At the DFT-LDA level, polar Pca2₁ Hf0.5Zr0.5O2 containing Ga on 6.25% of cation sites together with compensating O-site vacancies on 1.56% of O sites (stress-free, one quasi-random Hf15Zr15Ga2O63 cell, single domain, axis 1 the long one and 3 along the polarization as counted from fluorite) (remark: not checked against measurements) shows an elastic modulus C11 of 362 GPa, an elastic modulus C22 of 398 GPa, an elastic modulus C33 of 399 GPa, an elastic modulus C23 of 139 GPa, an elastic modulus C13 of 121 GPa and an elastic modulus C12 of 153 GPa.

At the rev-vdW-DF2//r2SCAN+rVV10 level, the reaction MoCl5 → MoCl4* + Cl* on bare TiC(100) (1.21 nm² cell) (remark: not checked against measurements) shows a reaction energy with the products still adsorbed, referenced to the separated reactants of -4.28 eV.

According to HSE06-D3(BJ)//r2SCAN+rVV10 with a ωB97M-V cluster correction, the etch step (*Si)3Si• + CHF3(g) → (*Si)3SiF + CHF2(g) (the dangling bond taking F from CHF3) on F-terminated Si(111) with one F per top-layer Si atom (1.15 nm² cell) (remark: r2SCAN+rVV10 missed its lab check on barriers; semilocal DFT tends to lower or remove radicals' barriers) has a ΔE‡ relative to the adsorbed state of 1.27 eV, a relative energy of the transition state, with the separated reactants as zero of 1.10 eV, a reverse activation energy from an intermediate of 1.43 eV and an overall barrier including desorption (largest rise from any state to a later one) of 1.27 eV.

According to DD-r2SCAN, F on O's site in HfZrO4 (Pc) (an ordered alloy, in its lowest form at each charge) (remark: not checked against measurements) has a minimum principal component of the elastic dipole tensor, charge state -1, Fermi level at the valence band maximum (positive for expansion) of -0.1 eV, a second-largest principal value of the elastic dipole tensor Pij at q = -1 with the Fermi level at the valence band edge (positive sign for expansion) of 5.4 eV and a largest principal value of the elastic dipole tensor in charge state -1 with the Fermi level at the VBM (positive for lattice expansion) of 13.5 eV.

At the HSE06 hybrid DFT level, Zn on Hf's site near the interface of amorphous HfO2 on amorphous InGaZn4O7 (1.0 Å into the amorphous HfO2 from interface 1, at a site bonded to 5 O) (remark: one site in one model; a metastable level; this method missed its lab check) shows an ε(+2/+1) − E_VBM, a-InGaZn4O7 of 1.47 eV, an E_CBM(a-InGaZn4O7) − ε(+2/+1) of 1.01 eV, an ε(+2/+1) − E_VBM, a-HfO2 of 1.20 eV, an E_CBM(a-HfO2) − ε(+2/+1) of 4.36 eV, an ε(+1/0) − E_VBM, a-InGaZn4O7 of 1.20 eV and an E_CBM(a-InGaZn4O7) − ε(+1/0) of 1.27 eV.

At the optB88-vdW//r2SCAN+rVV10 level, the reaction Hf(NMe2)4 → C8H23HfN4* + H* (by C-H scission; Hf(NMe2)4 = tetrakis(dimethylamido)hafnium) at a full inhibitor layer of trimethoxy(propyl)silane (bound by Si(nPr)(OMe)3 → SiC5H13O2* + CH2O* + ½ H2; 2.0 per nm²), less one molecule per cell, on clean molybdenum (110) surface (1.54 nm² cell) (remark: not checked against measurements) shows a transition-state level, with the zero of energy at the separated reactants of -0.52 eV, a ΔE‡ (from the adsorbed state) of 0.37 eV, a transition-state energy difference between the inhibited and uninhibited surfaces (inhibited − uninhibited, each at its best site) of 2.26 eV and a reaction energy with the products still adsorbed, referenced to the separated reactants of -1.58 eV.

At the GGA-PBEsol level, diffusion of the Hf_Ga-V_Ga complex in β-gallium oxide (C2/m) (path: the lowest for long-range travel along one line, charge -2) (remark: depends on the cell's size; not checked against measurements) shows a diffusion barrier of 2.50 eV, an activation volume for migration (positive when the barrier increases with pressure) of 1.0 Å³, a dE_m/dε for in-plane biaxial strain, (001) plane (ε > 0 in tension) of 127 meV/% and a dE_m/dε (uniaxial stress ∥ [100], tensile ε > 0) of 103 meV/%.

According to optB88-vdW//rev-vdW-DF2, AlH2(N(CH3)2)(ads) → AlH2(ads) + N(CH3)2(ads) on IrAl(110) (Al/Ir-terminated) (remark: the same calculation in rev-vdW-DF2 missed its lab check; a bond is so stretched that an adsorbate may be little more than its pieces) has a transition-state energy relative to the adsorbed reactant of 0.93 eV.

At the ωB97M-V/SMD//B3LYP-D4 level, the formation of CH3COOH and SiH2(OH)(OSnH3) from CH3C(O)OOH and SiH2(OH)(SnH3) in aqueous solution (undissociated molecules at 1 mol/L in pure water, no explicit solvent) (remark: checked against only a few measurements) shows a free energy of reaction ΔGr (T = 25 °C) of -461.5 kJ mol⁻¹ and an electronic energy change of the reaction of -468.3 kJ mol⁻¹.

At the HSE06 on r2SCAN geometries level, a Zn atom (bonded to 4 O; 2.66 Å from the defect) at interstitial H (charge -1; as H on metal; nearest metals In at 1.7 Å, Zn at 2.7 Å, In at 2.7 Å, Zn at 3.9 Å and Ga at 3.9 Å) in amorphous InGaZnO4 with a low mass density of 5.53 g cm⁻³ (remark: such values missed their lab check; a learned potential made the glass; usually not the lowest form at this charge; includes a lasting rearrangement of the glass) shows a ⁶⁷Zn NQCC (C_Q) of 33.2 MHz.

At the ωB97M-V//PBE0-D3(BJ) level, the gas-phase reaction TiCl3(NHMe) → TiHCl3 + HN=CH2 (remark: not checked against measurements) shows an enthalpy change of the reaction at 298 K of 228.6 kJ mol⁻¹, a reaction Gibbs free energy at 298 K and 1 bar of 183 kJ mol⁻¹, a reaction Gibbs free energy at 500 K and 1 bar of 151 kJ mol⁻¹ and a reaction Gibbs free energy at 700 K and 1 bar of 119 kJ mol⁻¹.

At the unimolecular rate theory on CCSD(T)//PBE0-D3(BJ) level, gaseous C6H6 (10 Pa in 100 Pa of N2) (remark: the same calculation in ωB97M-V missed its lab check on main-group rates; faster routes may be missing) shows a lg(k_upper / s⁻¹) at 100 °C, one-step unimolecular decomposition, sum over channels of -48.2, a lg(k_upper / s⁻¹) at 200 °C, one-step unimolecular decomposition, sum over channels of -34.3, a lg(k_upper / s⁻¹) at 300 °C, one-step unimolecular decomposition, sum over channels of -25.2 and a lg(k_upper / s⁻¹) at 400 °C, one-step unimolecular decomposition, sum over channels of -18.8.

At the r2SCAN meta-GGA level, the Σ33 (714)[11-2] STGB in FCC Ir (remark: not checked against measurements) shows a separation work of 4.58 J m-2.

At the r2SCAN on HSE06 geometries level, C on Si's site next to a vacancy of O in alpha-quartz SiO2 (P3221) (charge -1, spin 1/2, about C1 symmetry, nucleus: C with 2 O at 1.35 to 1.38 Å and 1 Si at 1.87 Å, part of the defect and with the most spin) (remark: in a test radical the isotropic part was over 25% off the all-electron value) shows an isotropic ¹³C hyperfine coupling constant of 149 MHz and an axial component b of the carbon-13 hyperfine tensor (A∥ = a + 2b) of 77.9 MHz.

According to HSE06 hybrid DFT, near-interface O vacancy in Al2O3/Al0.25Ga0.75N(0001) (1.1 Å into the amorphous Al2O3 from interface 2, the N face, (000-1), of Al0.25Ga0.75N against Al2O3, at a site bonded to 3 Al) (remark: one site in one model; one charge is only metastable; the glass itself may hold the carrier; the defect moves or rebonds away from this site; this method missed its lab check) has a 0/-1 CTL relative to the Al0.25Ga0.75N VBM of 3.99 eV, a (0/-1) charge transition level below the CBM of Al0.25Ga0.75N of -0.28 eV, an ε(0/-1) − E_VBM, a-Al2O3 of 4.93 eV and an E_CBM(a-Al2O3) − ε(0/-1) of 0.51 eV.

At the PBE0-D3(BJ) level, gaseous [Cu(NEtMe)]2 shows a molecular dipole moment of 0.00 D, an orbital energy of the HOMO of -5.05 eV, a theoretical HOMO/LUMO gap, ΔEH-L of 3.80 eV, a zero-point correction of 579.1 kJ mol⁻¹, a S⦵(298 K) of 490 J/(mol K) and a harmonic frequency of the mode with the highest IR intensity of 2965 cm-1.